DFT results

a-In-Ga-O (cation ratio In:Ga = 2:1), In atom (with a share of the trapped electrons; neighbours O at 2.19, 2.19, 2.20 and 2.23 Å; nearest metal In at 2.77 Å; 4.04 Å from the defect) at interstitial H (charge -1; as a hydroxyl; nearest metals Ga at 2.4 Å, In at 2.7 Å, In at 2.8 Å, Ga at 2.8 Å and In at 3.0 Å) by r²SCAN (remark: not checked against measurements; a learned potential made the glass; it may ionize in a larger cell; metals trap two of the electrons, and in HSE06 such forms are almost never as stable as charge +1; without the cell's charged background, about 0.2 eV higher per unit of positive charge; with the core hole its sign may differ) -> In 1s binding energy shift in the initial-state approximation, relative to the In mean in the pristine film 0.14 eV, In 1s BE shift (initial state only, same atom, defective minus pristine) 0.18 eV
a-Si3N4 with 4.3 NH2/nm² and 4.3 NH/nm², etch step (*N)2(*NH)SiF + HF(g) + HF(g) → (*N)(*NH)SiF2 + *NH + HF(g) (HF breaking the Si-N back bond (to *N), with a second HF as the proton's relay), attack on the 1.78 Å bond of the Si with pre-reaction bonds to F (1.61 Å) and N (1.70, 1.78, 1.82 Å), in a cell of 1.16 nm² by HSE06-D3(BJ)//r²SCAN+rVV10 (remark: not checked against measurements; a better way to the gas may need less; its edge-sharing tetrahedra may be unusually reactive; one patch of a glass that a learned potential made; one site of one small amorphous model; the surface is metastable, as it has a lower form) -> E_des of the gaseous product 0.51 eV